DFT results

Task: estimate the GW (G0W0 from HSE06) result for Y<sub>3</sub>AlTe<sub>6</sub> (space group R-3, No. 148) (at 4 GPa).
Answer: calculated E<sub>g</sub> 0.86 eV

Task: estimate the HSE06 hybrid DFT result for Sc<sub>2</sub>CuAl<sub>3</sub> (space group P3m1, No. 156).
Answer: volume 18.0 Å^3/atom